Relaxed structures from a DFT study of the reaction Se-Se + CH3OH → Se-OCH3 + H-Se of one molecule with one Se-Se bond in amorphous GeSe2

They can include metastable forms, forms that only their symmetry keeps from distorting, and reference structures, such as a clean host or a free molecule. Many lattices were held, and may come from another functional. Learned potentials proposed many of the starting structures, and made any amorphous part.

A cell of the film after the reaction (1 C, 34 Ge, 4 H, 1 O and 68 Se atoms), relaxed in r2SCAN+rVV10:
108
Lattice="14.7423 -0.069 0.022 -0.0664 14.4732 -0.4924 0.0221 -0.4959 14.7514" pbc="T T T"
Se 14.329 9.833 -0.164
H 10.908 8.965 -0.054
C 10.467 9.969 -0.082
Se 4.686 13.568 0.114
Se 5.376 2.92 0.226
Se 2.451 5.618 0.244
O 9.105 9.945 0.37
Se 6.155 6.377 0.523
Se 10.281 1.779 0.599
H 11.002 10.624 0.61
Se 3.489 9.804 0.694
Ge 6.83 12.782 0.778
Se 9.941 5.847 1.028
Se 2.101 1.734 1.126
Ge 1.275 10.358 1.438
Ge 4.4 1.222 1.599
Ge 4.147 6.213 1.801
Ge 10.109 3.697 2.014
Se 6.312 10.825 2.047
Ge 7.809 5.732 2.097
Se 1.737 12.57 2.265
Se 8.207 13.888 2.37
Ge 3.334 8.391 2.592
Se 12.859 11.458 2.762
Se 7.922 3.542 2.987
Se 1 8.605 3.032
Se 12.081 3.716 3.349
Se 9.77 10.301 3.355
Ge 14.465 13.026 3.43
Se 13.727 0.732 3.484
Ge 7.933 11.769 3.454
Se 7.776 7.485 3.649
Se 4.511 4.841 3.677
Se 4.971 1.357 3.846
Se 11.746 7.625 4.361
Ge 11.273 11.676 4.507
Ge 2.804 0.421 4.579
Se 4.572 8.903 4.57
Se 10.511 13.926 4.823
Ge 11.704 5.353 5.031
Ge 4.653 6.622 5.27
Se 7.219 11.777 5.711
Ge 14.456 1.044 5.754
Se 1.686 2.373 5.768
Ge 8.303 6.667 5.793
Se -0.032 13.263 5.757
Se 3.662 13.457 5.863
Se 9.725 4.779 6.191
Se 13.746 5.286 6.242
Ge 8.629 13.578 6.284
Se 7.287 1.027 6.438
Se 2.73 6.1 6.527
Ge 11.173 8.619 6.474
Se 12.038 10.825 6.598
Se 8.858 8.727 6.811
Se 6.29 6.02 6.874
Se 12.702 1.661 7.247
Ge 5.262 0.208 7.598
Ge 13.448 3.76 8.006
Se 12.288 7.87 8.447
Se 9.613 13.335 8.449
Se 3.962 2.066 8.531
Ge 3.061 7.304 8.533
Se 0.94 8.297 8.553
Se 0.971 3.665 8.74
Se 4.88 8.868 8.759
Se 5.876 13.222 8.817
Se 7.966 2.313 9.202
Se 8.724 6.004 9.195
Se 2.536 11.759 9.378
Ge 11.033 6.247 9.64
Se 11.922 4.063 9.789
Ge 7.858 0.03 9.903
Se 3.523 5.785 10.305
Se 8.496 9.905 10.312
Ge 3.871 10.153 10.53
Ge 1.371 4.922 10.729
Se 0.095 -0.164 10.84
H 5.881 7.697 10.807
Ge 4.13 2.062 10.898
Ge 8.629 7.608 10.937
Ge 0.661 8.479 10.889
Se 13.758 10.129 11.07
Ge 2.031 13.288 11.134
Ge 7.713 2.585 11.527
Se 11.481 0.835 11.716
Se 5.611 3.665 11.84
Se 14.544 6.331 11.795
Se 10.778 7.164 11.851
Se 6.549 7.042 11.975
Se 5.367 11.304 11.979
Se 2.074 2.877 12.075
Se 2.634 8.877 12.101
Se 4.041 0.108 12.24
Se 7.792 0.339 12.264
Ge 7.508 10.339 12.445
Se 9.248 4.004 12.615
Ge 13.486 0.163 12.803
Ge 14.458 11.163 13.085
Se 1.793 12.352 13.286
Ge 10.864 2.442 13.357
Se 12.861 3.717 13.669
H 10.569 9.88 13.653
Se 8.381 12.171 13.671
Se 12.807 12.761 13.666
Se 7.961 8.576 14.021
Se 14.047 1.861 14.453
Ge 3.123 2.901 14.491

A cell of the film after the gas was taken out (34 Ge and 68 Se atoms), relaxed in r2SCAN+rVV10:
102
Lattice="14.7423 -0.069 0.022 -0.0664 14.4732 -0.4924 0.0221 -0.4959 14.7514" pbc="T T T"
Se 14.315 9.891 -0.137
Se 4.636 13.573 0.086
Se 5.342 2.892 0.266
Se 2.441 5.628 0.318
Se 10.354 1.761 0.737
Se 6.133 6.263 0.659
Se 3.433 9.769 0.753
Ge 6.721 12.791 0.871
Se 2.05 1.752 1.158
Se 9.936 5.814 1.19
Ge 1.238 10.37 1.494
Ge 4.339 1.207 1.626
Ge 4.106 6.189 1.918
Ge 10.117 3.66 2.163
Ge 7.797 5.667 2.242
Se 6.2 10.839 2.156
Se 1.692 12.587 2.304
Se 8.106 13.907 2.443
Ge 3.281 8.38 2.675
Se 12.821 11.462 2.767
Se 7.927 3.477 3.125
Se 0.945 8.63 3.1
Se 9.689 10.319 3.316
Se 13.665 0.734 3.532
Se 12.066 3.716 3.53
Ge 7.862 11.783 3.526
Ge 14.417 13.032 3.47
Se 4.445 4.819 3.8
Se 7.719 7.441 3.764
Se 4.914 1.33 3.87
Se 11.653 7.629 4.457
Ge 11.212 11.678 4.484
Ge 2.721 0.486 4.638
Se 4.524 8.895 4.649
Se 10.477 13.937 4.829
Ge 11.645 5.374 5.176
Ge 4.596 6.616 5.371
Ge 14.396 1.061 5.801
Se 1.591 2.436 5.833
Se 7.18 11.832 5.783
Se 14.685 13.208 5.818
Ge 8.232 6.658 5.921
Se 3.604 13.62 5.978
Ge 8.612 13.629 6.324
Se 9.674 4.795 6.352
Se 13.683 5.381 6.386
Se 7.342 1.128 6.471
Se 2.665 6.135 6.619
Ge 11.072 8.647 6.551
Se 11.919 10.862 6.608
Se 8.758 8.742 6.902
Se 6.219 5.997 6.987
Se 12.662 1.698 7.311
Ge 5.276 0.39 7.605
Ge 13.451 3.78 8.087
Se 4.179 2.374 8.539
Se 9.583 13.333 8.491
Ge 3.045 7.372 8.597
Se 12.171 7.989 8.57
Se 0.897 8.316 8.64
Se 4.835 8.954 8.741
Se 0.977 3.697 8.809
Se 5.83 13.356 8.795
Se 8.066 2.35 9.344
Se 2.422 11.848 9.343
Se 8.707 6.043 9.377
Ge 11.041 6.266 9.756
Se 11.955 4.097 9.894
Ge 7.854 0.055 9.959
Se 3.535 5.877 10.383
Ge 3.826 10.275 10.462
Se 8.58 9.883 10.626
Ge 1.381 5.004 10.784
Se 14.754 -0.145 10.884
Ge 4.114 2.191 10.905
Ge 0.678 8.562 10.975
Se 13.757 10.196 11.127
Ge 1.958 13.369 11.113
Ge 8.721 7.58 11.175
Ge 7.711 2.565 11.66
Se 5.345 11.607 11.708
Se 11.427 0.91 11.812
Se 5.632 3.706 11.94
Se 14.603 6.412 11.918
Se 10.922 7.125 11.99
Se 2.059 2.954 12.109
Se 2.687 9.014 12.118
Se 3.99 0.192 12.181
Se 7.762 0.29 12.331
Se 6.737 6.965 12.272
Ge 7.226 10.398 12.499
Ge 13.453 0.244 12.859
Se 9.121 3.986 12.892
Ge 14.437 11.244 13.136
Se 1.769 12.451 13.28
Ge 10.838 2.478 13.496
Se 12.795 12.843 13.735
Se 12.81 3.798 13.755
Se 8.348 11.948 13.886
Se 6.902 8.576 13.976
Se 14.06 1.958 14.481
Ge 3.097 2.916 14.532

A cell of the film with the gas or its products, at a minimum along the reaction's path (1 C, 34 Ge, 4 H, 1 O and 68 Se atoms), relaxed in r2SCAN+rVV10:
108
Lattice="14.85 -0.4396 0.6758 -0.4417 14.331 0.0771 0.707 0.0677 14.2996" pbc="T T T"
Ge 2.986 13.472 0.252
Se 2.811 3.931 0.942
Se 6.669 3.27 1.046
Se 0.188 9.803 1.05
Se 13.387 6.083 1.061
Ge 4.412 2.119 1.442
Se 10.277 3.315 1.613
Ge 12.894 8.351 1.561
Se 8.473 9.671 2.248
Ge 12.177 4.551 2.44
Se 3.46 13.209 2.501
Ge 13.06 1.107 2.665
Se 6.191 6.847 2.69
Ge 5.525 11.737 2.833
Ge 8.663 7.208 2.902
Se 14.045 3.224 3.03
Ge 6.184 4.537 3.005
Se 3.035 8.437 3.026
Ge 0.746 9.01 3.201
Se 10.783 0.812 3.344
Se 11.676 8.893 3.516
Se 1.462 1.508 3.584
Se 3.949 4.075 3.784
Se 6.649 13.822 3.771
Se 14.148 13.901 3.795
Se 10.554 12.865 4.182
Se 7.796 3.67 4.51
Se 11.105 5.175 4.477
Se 14.649 6.565 4.742
Se 0.513 10.757 4.798
Ge 12.366 7.115 4.925
Ge 8.422 13.174 5.186
Se 3.225 7.978 5.323
Se 4.216 11.793 5.337
Se 7.982 7.57 5.547
Ge 0.952 1.946 5.907
Ge 2.512 10.179 5.943
Ge 4.247 3.563 6.077
Se 8.17 11.029 6.149
Ge 7.49 5.286 6.187
Se 9.28 0.562 6.743
Se 5.178 1.552 6.729
Se 13.455 1.882 6.658
Se 1.967 3.918 6.766
Ge 5.973 11.237 6.94
Se 1.295 14.22 6.915
Se 11.784 8.1 7.009
O 13.35 5.156 7.222
Se 5.349 5.395 7.184
Ge 9.584 7.334 7.358
H 13.973 5.857 7.481
Se 5.409 9.046 7.593
Se 9.231 5.016 7.771
H 11.917 4.017 8.09
Se 2.139 10.947 8.157
Se 0.721 7.38 8.254
Se 12.515 12.919 8.34
C 12.67 4.745 8.397
Se 5.583 13.069 8.365
Ge 8.044 -0.069 8.669
Ge 13.132 0.884 8.771
H 12.164 5.589 8.891
Ge 5.119 2.575 9.024
Ge 1.526 0.302 9.146
H 13.349 4.264 9.12
Ge 0.491 9.573 9.202
Se 9.072 8.682 9.255
Se 11.19 1.777 9.791
Se 13.024 9.738 9.849
Se 7.323 1.822 9.867
Se 3.976 6.896 9.886
Ge 5.661 8.572 9.91
Se 3.724 0.39 10.147
Se 0.504 6.074 10.195
Se 14.821 1.559 10.336
Se 7.574 7.213 10.297
Se 8.677 12.831 10.346
Ge 13.154 12.039 10.404
Se 0.515 12.758 10.54
Se 5.614 10.73 10.792
Ge 10.688 -0.05 11.251
Ge 2.183 7.388 11.307
Se 11.885 7.093 11.392
Se 1.237 9.525 11.45
Se 2.357 3.473 11.633
Se 9.067 4.222 12.008
Se 5.844 4.497 11.98
Se 11.928 12.883 12.233
Ge 3.246 1.397 12.313
Se 9.364 9.838 12.551
Se 12.844 3.753 12.696
Ge 11.021 5.277 12.657
Ge 3.8 4.748 13.075
Ge 11.11 8.395 13.215
Ge 5.438 10.664 13.157
Se 9.936 0.862 13.334
Se 5.435 0.99 13.298
Se 3.29 11.616 13.276
Se 2.747 6.857 13.508
Ge 7.52 5.388 13.579
Se 2.028 0.27 14.008
Ge 11.864 2.096 14.075
Se 6.003 8.614 14.194
Se 12.723 9.832 14.177
Se 7.074 12.075 14.219
Ge 8.051 9.861 14.532
Se 13.696 0.684 14.625
Se 10.517 6.593 14.644

A cell of the film with the gas or its products, at a minimum along the reaction's path (1 C, 34 Ge, 4 H, 1 O and 68 Se atoms), relaxed in r2SCAN+rVV10:
108
Lattice="14.85 -0.4396 0.6758 -0.4417 14.331 0.0771 0.707 0.0677 14.2996" pbc="T T T"
Se 2.818 3.992 0.909
Se 6.664 3.327 1.012
Se 0.161 9.859 1.04
Se 13.393 6.138 1.073
Ge 4.41 2.168 1.4
Se 10.29 3.355 1.62
Ge 12.87 8.401 1.575
Se 8.468 9.708 2.227
Ge 12.191 4.596 2.441
Se 3.472 13.261 2.476
Ge 13.072 1.149 2.651
Se 6.194 6.898 2.678
Ge 5.525 11.781 2.83
Ge 8.668 7.249 2.89
Se 14.063 3.264 3.02
Ge 6.176 4.588 2.976
Se 3.033 8.496 2.996
Ge 0.743 9.061 3.184
Se 10.802 0.864 3.358
Se 11.663 8.924 3.543
Se 1.476 1.526 3.565
Se 14.604 -0.405 3.681
Se 3.938 4.124 3.756
Se 6.66 13.864 3.758
Se 10.57 12.916 4.201
Se 7.786 3.701 4.473
Se 11.126 5.204 4.483
Se 14.668 6.636 4.788
Se 0.524 10.819 4.773
Ge 12.381 7.15 4.949
Ge 8.426 13.215 5.182
Se 3.221 8.013 5.288
Se 4.212 11.827 5.33
Se 7.991 7.588 5.543
Ge 0.973 1.937 5.89
Ge 2.505 10.206 5.933
Ge 4.239 3.589 6.043
Se 8.172 11.071 6.145
Ge 7.489 5.301 6.166
Se 13.448 1.822 6.605
Se 9.27 0.606 6.741
Se 5.156 1.574 6.699
Se 1.95 3.927 6.745
H 13.534 4.233 6.755
Ge 5.972 11.277 6.93
Se 1.283 14.21 6.912
Se 11.792 8.083 7.049
O 13.349 5.077 7.207
Se 5.347 5.408 7.167
Ge 9.582 7.338 7.36
Se 5.421 9.078 7.556
Se 9.225 5.014 7.752
Se 0.491 7.385 8.229
Se 2.129 10.935 8.158
H 11.832 4.146 8.302
C 12.737 4.752 8.445
Se 12.488 12.955 8.352
Se 5.573 13.105 8.36
Ge 8.027 -0.02 8.664
Ge 13.112 0.915 8.779
H 12.455 5.693 8.924
Ge 5.095 2.616 8.992
Ge 1.515 0.327 9.139
H 13.423 4.208 9.113
Ge 0.453 9.57 9.186
Se 9.05 8.671 9.259
Se 11.177 1.821 9.794
Se 7.303 1.88 9.844
Se 3.891 6.944 9.782
Ge 5.623 8.572 9.872
Se 12.994 9.789 9.855
Se 3.712 0.428 10.133
Se 0.448 6.103 10.201
Se 14.823 1.61 10.303
Se 7.528 7.205 10.275
Ge 13.135 12.078 10.419
Se 8.647 12.884 10.355
Se 0.5 12.802 10.544
Se 5.582 10.731 10.761
Ge 10.671 -0.008 11.258
Ge 2.146 7.423 11.261
Se 11.893 7.13 11.393
Se 1.199 9.555 11.433
Se 2.346 3.519 11.612
Se 5.832 4.566 11.931
Se 9.066 4.264 11.98
Se 11.906 12.925 12.244
Ge 3.242 1.446 12.296
Se 9.34 9.843 12.529
Ge 11.022 5.309 12.644
Se 12.845 3.784 12.692
Ge 3.794 4.805 13.039
Ge 5.421 10.684 13.128
Ge 11.094 8.42 13.212
Se 9.923 0.913 13.338
Se 5.436 1.034 13.265
Se 3.279 11.656 13.253
Ge 7.516 5.442 13.541
Se 2.75 6.916 13.46
Se 2.033 0.319 13.997
Ge 11.86 2.136 14.074
Se 5.985 8.642 14.184
Se 12.687 9.87 14.187
Se 7.06 12.098 14.186
Ge 8.034 9.889 14.515
Ge 3.698 13.58 14.525
Se 13.693 0.722 14.616
Se 10.512 6.612 14.638

A cell of the film with the gas or its products, at a minimum along the reaction's path (1 C, 34 Ge, 4 H, 1 O and 68 Se atoms), relaxed in r2SCAN+rVV10:
108
Lattice="14.85 -0.4396 0.6758 -0.4417 14.331 0.0771 0.707 0.0677 14.2996" pbc="T T T"
Se 2.856 4.177 0.921
Se 0.037 9.857 0.942
Se 6.587 3.197 0.986
Se 13.317 6.068 0.982
Ge 4.265 2.17 1.353
Ge 12.786 8.333 1.474
Se 10.184 3.247 1.647
Se 8.439 9.611 2.139
Ge 12.145 4.481 2.338
Se 3.506 13.285 2.449
Se 6.183 6.792 2.638
Ge 13.028 1.058 2.66
Se 14.061 3.18 2.786
Ge 8.644 7.161 2.823
Se 2.996 8.632 2.776
Ge 5.496 11.737 2.831
Ge 6.164 4.48 2.951
Ge 0.701 9.093 3.076
Se 11.571 8.86 3.449
Se 10.822 0.881 3.554
Se 1.429 1.566 3.579
Se 6.731 13.815 3.643
Se 3.932 4.059 3.76
Se 14.148 13.911 3.821
Se 7.782 3.573 4.433
Se 11.18 5.089 4.439
Se 10.624 12.938 4.397
Se 14.651 6.614 4.617
Se 0.496 10.854 4.657
Ge 12.352 7.098 4.812
Se 3.364 8.181 5.049
Ge 8.389 13.174 5.187
Se 4.242 11.943 5.251
Se 8.017 7.46 5.517
Ge 2.511 10.31 5.791
Ge 0.912 2.024 5.9
Ge 4.245 3.523 6.045
Ge 7.535 5.167 6.134
Se 8.107 11.029 6.144
Se 9.116 0.587 6.748
Se 5.119 1.498 6.719
Se 13.415 2.047 6.686
Se 1.993 3.947 6.785
Ge 5.901 11.246 6.908
Se 1.2 14.266 6.862
Se 11.804 7.934 6.981
Se 5.401 5.335 7.13
Ge 9.576 7.196 7.34
Se 5.34 9.003 7.419
Se 9.292 4.867 7.711
Se 0.708 7.778 7.669
H 14.16 7.491 7.876
Se 2.17 11.173 7.988
Se 12.439 12.972 8.25
H 13.999 4.378 8.449
Se 5.475 12.987 8.438
Ge 7.909 -0.084 8.669
Ge 13.07 0.923 8.749
Ge 0.519 9.745 8.941
Ge 5.004 2.549 9.005
Ge 1.476 0.311 9.107
Se 8.93 8.53 9.21
H 13.451 5.772 9.422
C 13.828 4.746 9.465
Se 3.618 6.812 9.515
Ge 5.444 8.384 9.725
Se 13.014 9.764 9.702
Se 11.107 1.774 9.766
Se 7.202 1.797 9.88
H 13.093 4.103 9.966
Se 3.655 0.411 10.133
O 15.105 4.674 10.115
Se 7.379 7.039 10.162
Se 14.767 1.542 10.322
Ge 13.095 12.054 10.3
Se 8.591 12.803 10.294
Se 0.452 12.749 10.47
Se 5.356 10.512 10.685
Ge 2.051 7.432 11.136
Ge 10.603 -0.083 11.202
Se 1.235 9.62 11.205
Se 11.771 6.956 11.318
Se 2.115 3.513 11.772
Se 5.692 4.543 11.846
Se 15.146 5.371 11.792
Se 8.933 4.142 11.924
Se 11.846 12.827 12.148
Ge 3.221 1.467 12.321
Se 9.259 9.714 12.437
Ge 10.899 5.149 12.61
Se 12.686 3.579 12.764
Ge 3.681 4.859 12.999
Ge 10.991 8.278 13.122
Ge 5.335 10.539 13.068
Se 9.781 0.75 13.298
Se 5.421 0.973 13.253
Se 2.821 7.077 13.33
Se 3.231 11.591 13.258
Ge 7.396 5.32 13.499
Se 2.018 0.268 13.997
Se 6.995 11.97 14.047
Ge 11.689 1.934 14.135
Se 5.949 8.509 14.126
Se 12.6 9.743 14.053
Ge 7.971 9.788 14.44
Ge 3.68 13.533 14.502
Se 10.414 6.493 14.579
Se 13.49 0.473 14.675

A cell of the film after the reaction (1 C, 34 Ge, 4 H, 1 O and 68 Se atoms), relaxed in r2SCAN+rVV10:
108
Lattice="14.85 -0.4396 0.6758 -0.4417 14.331 0.0771 0.707 0.0677 14.2996" pbc="T T T"
Se 2.838 4.127 0.921
Se 6.586 3.202 0.988
Se 13.303 6.065 0.98
Se 0.034 9.837 0.952
Ge 4.279 2.145 1.362
Ge 12.775 8.323 1.504
Se 10.18 3.243 1.643
Se 8.436 9.607 2.162
Ge 12.136 4.479 2.339
Se 3.476 13.256 2.46
Ge 13.01 1.062 2.674
Se 6.165 6.792 2.661
Se 14.049 3.18 2.802
Ge 8.631 7.151 2.839
Se 3.007 8.593 2.812
Ge 5.498 11.742 2.818
Ge 6.146 4.479 2.954
Ge 0.706 9.056 3.075
Se 10.786 0.873 3.531
Se 11.575 8.843 3.495
Se 1.415 1.563 3.58
Se 6.699 13.82 3.684
Se 3.914 4.039 3.758
Se 14.123 13.913 3.839
Se 7.766 3.575 4.433
Se 11.164 5.072 4.439
Se 10.589 12.932 4.378
Se 14.648 6.576 4.607
Se 0.494 10.808 4.672
Ge 12.35 7.065 4.846
Se 3.3 8.122 5.091
Ge 8.372 13.173 5.211
Se 4.255 11.902 5.261
Se 8.016 7.46 5.523
Ge 2.526 10.287 5.807
Ge 0.901 2.029 5.9
Ge 4.227 3.523 6.05
Ge 7.513 5.17 6.133
Se 8.112 11.024 6.168
H 0.079 8.701 6.517
Se 5.122 1.509 6.731
Se 13.403 2.054 6.685
Se 9.109 0.587 6.765
Se 1.981 3.947 6.797
Ge 5.907 11.222 6.938
Se 1.191 14.273 6.859
Se 11.841 7.814 7.049
Se 5.368 5.363 7.099
Ge 9.583 7.174 7.342
Se 5.327 8.985 7.444
Se 0.554 7.802 7.598
Se 9.256 4.848 7.716
Se 2.125 11.177 7.984
Se 12.427 12.985 8.264
H 13.966 4.42 8.383
Se 5.47 12.979 8.446
Ge 7.905 -0.096 8.685
Ge 13.055 0.937 8.75
Ge 5.013 2.563 9.015
Ge 0.499 9.728 8.952
Ge 1.469 0.321 9.105
Se 8.944 8.503 9.221
C 13.818 4.771 9.409
H 13.332 5.751 9.386
Se 3.654 6.76 9.565
Ge 5.459 8.359 9.746
Se 12.996 9.784 9.731
Se 11.092 1.785 9.773
Se 7.193 1.776 9.907
H 13.193 4.05 9.951
O 15.139 4.843 9.975
Se 3.651 0.426 10.124
Se 7.393 7.016 10.178
Se 14.755 1.547 10.326
Ge 13.081 12.07 10.317
Se 8.597 12.796 10.306
Se 0.448 12.758 10.466
Se 5.372 10.493 10.699
Ge 10.594 -0.072 11.212
Ge 2.077 7.405 11.156
Se 1.232 9.581 11.2
Se 11.787 6.965 11.339
Se 15.159 5.367 11.723
Se 2.111 3.503 11.768
Se 8.944 4.142 11.928
Se 5.697 4.526 11.861
Se 11.847 12.861 12.167
Ge 3.213 1.453 12.329
Se 9.257 9.708 12.454
Ge 10.908 5.153 12.618
Se 12.694 3.579 12.769
Ge 3.682 4.835 13.007
Ge 10.992 8.278 13.142
Ge 5.341 10.537 13.081
Se 9.773 0.756 13.31
Se 5.413 0.942 13.267
Se 3.229 11.573 13.259
Se 2.796 7.042 13.36
Ge 7.404 5.319 13.501
Se 2 0.244 13.995
Ge 11.69 1.934 14.136
Se 12.591 9.744 14.09
Se 7 11.973 14.06
Se 5.947 8.514 14.154
Ge 7.975 9.788 14.46
Ge 3.66 13.514 14.51
Se 10.407 6.488 14.59
Se 13.49 0.476 14.687

A cell of the film with the gas or its products, at a minimum along the reaction's path (1 C, 34 Ge, 4 H, 1 O and 68 Se atoms), relaxed in r2SCAN+rVV10:
108
Lattice="14.85 -0.4396 0.6758 -0.4417 14.331 0.0771 0.707 0.0677 14.2996" pbc="T T T"
Se 12.326 0.042 0.686
Se 2.686 3.89 0.893
Se 6.461 3.167 0.959
Se 13.176 5.902 0.969
Se 0.074 9.579 1.12
Ge 4.215 2.014 1.409
Se 10.025 3.092 1.67
Ge 12.771 8.129 1.677
Se 8.318 9.554 2.242
Ge 12.021 4.27 2.306
Se 2.718 12.829 2.338
Se 13.985 2.996 2.604
Se 6.173 6.747 2.685
Ge 12.998 0.871 2.828
Ge 6.072 4.434 2.947
Ge 8.639 7.097 2.851
Ge 5.002 11.884 2.941
Se 2.986 8.363 3.131
Se 9.163 14.054 3.145
Ge 0.646 8.72 3.244
Se 5.94 -0.101 3.641
Se 1.487 1.608 3.603
Se 11.612 8.571 3.708
Se 3.829 4.071 3.759
Se 14.333 13.836 3.814
Se 7.643 3.448 4.421
Se 11.098 4.785 4.431
Se 11.308 0.595 4.484
Se 14.654 6.161 4.591
Ge 7.527 13.84 4.841
Ge 12.382 6.687 4.943
Se 0.175 10.319 4.944
Se 7.533 11.499 5.334
Se 3.148 7.819 5.411
Se 3.674 11.765 5.369
Se 8.178 7.22 5.592
Ge 0.894 2.03 5.904
H 10.795 11.383 5.909
Ge 2.242 9.932 6.039
Ge 4.151 3.588 6.057
Ge 7.485 4.996 6.188
O 9.967 9.497 6.295
H 9.064 9.857 6.262
Se 8.79 0.757 6.637
Se 13.415 2.16 6.727
H 11.838 10.184 6.73
C 10.823 10.584 6.663
Ge 5.655 11.349 6.736
Se 4.962 1.544 6.754
Se 1.904 3.969 6.816
Se 1.115 14.251 6.88
Se 5.359 5.32 7.183
Se 12.066 7.061 7.252
Ge 9.708 6.882 7.422
Se 5.957 9.104 7.373
H 10.526 10.996 7.636
Se 9.164 4.567 7.782
Se 0.275 7.197 8.213
Se 1.929 10.703 8.244
Se 12.415 13.051 8.236
Se 5.289 13.031 8.323
Ge 7.716 -0.05 8.615
Ge 13.015 0.997 8.76
Ge 4.882 2.602 9.034
Ge 1.34 0.284 9.114
Ge 0.165 9.386 9.202
Se 9.178 8.188 9.344
Se 3.708 7.152 9.512
Se 11.02 1.851 9.691
Ge 5.613 8.571 9.684
Se 12.743 9.727 9.769
Se 7.041 1.738 9.958
Se 3.545 0.375 10.075
Se 0.464 5.863 10.136
Se 7.341 6.968 10.126
Se 8.582 12.837 10.091
Ge 12.973 12.034 10.279
Se 14.682 1.563 10.373
Se 0.322 12.701 10.443
Se 5.85 10.648 10.723
Ge 10.502 -0.019 11.109
Ge 2.054 7.333 11.177
Se 0.783 9.293 11.48
Se 2.179 3.419 11.633
Se 11.981 6.893 11.581
Se 8.975 4.161 11.896
Se 5.688 4.417 11.863
Se 11.694 12.86 12.089
Ge 3.026 1.31 12.25
Se 9.236 9.571 12.546
Ge 10.963 5.054 12.7
Se 12.719 3.426 12.858
Se 3.149 11.471 12.95
Ge 3.685 4.673 13.013
Ge 5.329 10.555 13.044
Se 9.649 0.746 13.211
Se 5.165 0.832 13.317
Ge 10.989 8.182 13.316
Se 2.701 6.824 13.36
Ge 7.397 5.298 13.47
Se 1.69 0.109 13.776
Ge 11.561 1.828 14.189
Se 5.829 8.526 14.173
Se 6.911 11.96 14.163
Se 12.5 9.66 14.384
Ge 3.309 13.339 14.378
Ge 7.891 9.752 14.523
Se 10.339 6.34 14.677

A cell of the film with the gas or its products, at a minimum along the reaction's path (1 C, 34 Ge, 4 H, 1 O and 68 Se atoms), relaxed in r2SCAN+rVV10:
108
Lattice="14.85 -0.4396 0.6758 -0.4417 14.331 0.0771 0.707 0.0677 14.2996" pbc="T T T"
Se 12.316 0.1 0.619
Se 13.092 5.914 0.648
Se 0.19 9.576 0.861
Se 6.477 3.07 1.033
Se 2.781 4.115 1.064
Ge 12.866 8.158 1.378
Ge 4.147 2.092 1.579
Se 10.014 3.162 1.56
Ge 12.038 4.322 2.123
Se 8.518 9.541 2.097
Se 13.996 3.05 2.421
Se 2.613 12.75 2.428
Se 6.34 6.74 2.627
Ge 12.99 0.948 2.76
Ge 8.815 7.086 2.77
Se 9.551 -0.174 3.021
Ge 6.227 4.44 2.97
Se 3.13 8.401 3.015
Ge 0.774 8.736 2.996
Ge 4.943 11.878 2.997
Se 11.755 8.627 3.424
Se 1.481 1.756 3.605
Se 5.893 -0.093 3.652
Se 14.771 -0.355 3.766
Se 3.992 4.163 3.844
Se 14.779 6.145 4.214
Se 11.215 4.867 4.29
Se 11.284 0.691 4.404
Se 7.814 3.491 4.459
Ge 12.551 6.756 4.654
Se 0.211 10.267 4.73
Ge 7.494 13.797 4.804
Se 7.546 11.453 5.239
Se 3.158 7.768 5.281
Se 3.685 11.71 5.389
Se 8.331 7.354 5.496
Ge 0.995 2.127 5.943
Ge 2.216 9.855 5.936
H 10.389 11.148 5.945
Ge 4.306 3.635 6.128
Ge 7.676 5.118 6.16
Se 8.826 0.663 6.61
Ge 5.714 11.266 6.7
Se 1.673 0.005 6.797
Se 5.064 1.558 6.771
Se 13.514 2.233 6.77
Se 2.052 4.039 6.878
Se 12.231 7.457 6.877
C 10.466 10.769 6.969
O 9.417 9.801 7.109
H 11.451 10.316 7.119
Se 5.581 5.347 7.249
Ge 9.943 7.014 7.264
Se 6.049 9.044 7.386
H 10.308 11.593 7.669
Se 9.394 4.759 7.772
Se 1.816 10.678 8.108
Se 12.557 13.071 8.176
Se 5.311 12.976 8.264
Ge 7.749 -0.145 8.577
Se 9.42 8.847 8.674
Ge 13.089 1.003 8.753
Se 14.941 6.67 8.896
Ge 1.409 0.302 9.115
Ge 4.993 2.591 9.061
Se 3.572 7.352 9.17
Se 11.031 1.792 9.599
Ge 5.551 8.557 9.701
Se 12.757 9.725 9.756
Ge 14.997 8.876 9.858
Se 7.099 1.617 9.968
Se 3.578 0.432 10.147
Se 0.464 5.752 10.104
Se 8.627 12.753 10.063
Ge 13.056 12.033 10.224
Se 14.731 1.561 10.388
Se 0.413 12.667 10.375
Se 7.019 6.893 10.509
Se 5.782 10.655 10.69
Ge 10.537 -0.062 11.046
Ge 2.108 7.226 11.004
H 7.953 7.902 11.083
Se 11.7 6.855 11.224
Se 0.848 9.184 11.429
Se 8.841 4.069 11.825
Se 1.868 3.3 12.039
Se 5.544 3.918 11.976
Se 11.798 12.903 12.028
Ge 2.917 1.217 12.35
Se 9.266 9.718 12.403
Ge 10.816 5.05 12.536
Se 12.625 3.471 12.708
Ge 10.978 8.217 13.048
Ge 5.385 10.556 13.039
Se 3.205 11.448 12.979
Se 9.655 0.712 13.136
Ge 3.61 4.548 13.084
Se 2.904 6.818 13.165
Ge 7.214 5.12 13.414
Se 5.028 0.842 13.477
Se 1.15 14.209 13.841
Ge 11.535 1.862 14.094
Se 12.587 9.647 14.052
Se 6.97 11.981 14.12
Se 5.945 8.532 14.156
Se 10.197 6.444 14.416
Ge 7.976 9.793 14.451
Ge 3.258 13.271 14.474
